Computed values

r2SCAN+SOC predicts that the point defect Zn_Ru× (next to 6 Ru, 6 Si and 2 Zn) in monoclinic Ru6Si5Zn [C2/m, no. 12] (simulation box of 24 atoms) has a near-Fermi-level density of states (DOS, window half-width ≈ 0.4 eV) of 0.239 states/eV per atom.